Calculations on the reaction Ru(PhEt)(Et-chd·H)* + H2 → Ru(Et-chd·H)(H2)* + PhEt (with further changes of bonds) on amorphous HfO2 surface with OH groups at a density of 6.7 nm⁻², following the adsorption step Ru(PhEt)(Et-chd) + O-H* → O-Ru(PhEt)(Et-chd·H)* (surface cell area 1.19 nm², p = 10 Pa) with transition-state theory on optB88-vdW//r²SCAN+rVV10 (remark: not checked against measurements; a lower path may exist; one patch of a glass that a learned potential made; other bonds change too; the precursor's own reaction is doubtful; the saddle covers only part of the step; with estimated vibrations) yield a log10(r_net / s⁻¹) per site at 150 °C, competing reactions neglected of -10.2, a log10(r_net / s⁻¹) per site at 250 °C, competing reactions neglected of -7.7, a log10(r_net / s⁻¹) per site at 350 °C, competing reactions neglected of -6.0 and a log10(r_net / s⁻¹) per site at 450 °C, competing reactions neglected of -4.7.
Calculations on the reaction HfCp(NMe2)3 → C11H22HfN3* + H* (by C-H scission; HfCp(NMe2)3 = (cyclopentadienyl)tris(dimethylamido)hafnium) at a full inhibitor layer of butyltrihydroxysilane (bound by Si(nBu)(OH)3 → SiC4H11O3* + ½ H2; 5.4 per nm²) on bare Cu(111) (1.48 nm² cell, gas at 10 Pa) with transition-state theory on r²SCAN+rVV10 (remark: not checked against measurements; a surface atom is drawn up, over an unknown barrier; from a constrained structure, not a true saddle; the final products' energy is unknown; the reference layer relaxed to a lower form; with estimated vibrations) yield a log10(r_net / s⁻¹) per site at 150 °C, competing reactions neglected of -43.6, a log10(r_net / s⁻¹) per site at 250 °C, competing reactions neglected of -35.8 and a log10(r_net / s⁻¹) per site at 350 °C, competing reactions neglected of -30.4.
Calculations on the reaction [C4H9S]* + Si2Cl6 → Cl* + [C4H9S]Si(SiCl3)Cl2 at a full inhibitor layer of butanethiol (bound by BuSH → C4H9S* + ½ H2; 5.6 per nm²) on bare TiN(100) (1.78 nm² cell, gas at 10 Pa) with transition-state theory on r²SCAN+rVV10 (remark: not checked against measurements; from a constrained structure, not a true saddle; the final products' energy is unknown; the reference layer relaxed to a lower form; the top may be a constrained point on the way into the layer; with estimated vibrations) yield a log10(r_net / s⁻¹) per site at 250 °C, competing reactions neglected of -32.0, a log10(r_net / s⁻¹) per site at 400 °C, competing reactions neglected of -25.2 and a log10(r_net / s⁻¹) per site at 550 °C, competing reactions neglected of -20.8.
Calculations on the reaction Ru(PhEt)(Et-chd) → Ru(PhEt)* + Et-chd (Ru(PhEt)(Et-chd) = (1-ethyl-1,4-cyclohexadiene)(ethylbenzene)ruthenium) on amorphous SiO2 with 4.1 Si-CH3 per nm² (1.45 nm² cell, gas at 10 Pa) with transition-state theory on rev-vdW-DF2//r²SCAN+rVV10 (remark: this method missed its lab check on sticking probabilities; a lower path may exist; an upper limit; from a constrained structure, not a true saddle; may include the release of crowding strain; one patch of a glass that a learned potential made; the slab may have a lower form; with estimated vibrations) yield a log10(r_net / s⁻¹) per site at 150 °C, competing reactions neglected of -32.5, a log10(r_net / s⁻¹) per site at 250 °C, competing reactions neglected of -27.0, a log10(r_net / s⁻¹) per site at 350 °C, competing reactions neglected of -23.3 and a log10(r_net / s⁻¹) per site at 450 °C, competing reactions neglected of -20.6.
With transition-state theory on optB88-vdW//r²SCAN+rVV10, we obtain for the reaction C8H17S* → C8H17* + S* at a full inhibitor layer of 1-octanethiol (bound by OctSH → C8H17S* + ½ H2; 6.1 per nm²) on clean (110) surface of tungsten (supercell area of 1.48 nm²) (remark: r2SCAN+rVV10 missed its lab check on layers' densities and losses; the product can fall back, so it assumes a further step that takes 1 s; the products may lie far above their lowest places; with estimated vibrations) a log10(r_net / s⁻¹) per site at 150 °C, competing reactions neglected of -2.4, a log10(r_net / s⁻¹) per site at 250 °C, competing reactions neglected of -2.0, a log10(r_net / s⁻¹) per site at 350 °C, competing reactions neglected of -1.7 and a log10(r_net / s⁻¹) per site at 450 °C, competing reactions neglected of -1.6.
With transition-state theory on optB88-vdW//r²SCAN+rVV10, we obtain for the reaction C6H13S* → C6H13* + S* at a full inhibitor layer of hexanethiol (bound by HexSH → C6H13S* + ½ H2; 5.7 per nm²) on clean (0001) surface of ruthenium (supercell area of 1.57 nm²) (remark: r2SCAN+rVV10 missed its lab check on layers' densities and losses; the loss may only thin the layer; the product can fall back, so it assumes a further step that takes 1 s; the products may lie far above their lowest places; with estimated vibrations) a log10(r_net / s⁻¹) per site at 150 °C, competing reactions neglected of -3.0, a log10(r_net / s⁻¹) per site at 250 °C, competing reactions neglected of -2.5, a log10(r_net / s⁻¹) per site at 350 °C, competing reactions neglected of -2.1 and a log10(r_net / s⁻¹) per site at 450 °C, competing reactions neglected of -1.9.